First-principles data

Crystal; Space group; Functional; Mean atomic volume [Å^3/atom]
Al2NP; Cm, monoclinic; MACE-MPA-0+D3(BJ) (machine-learned potential); 14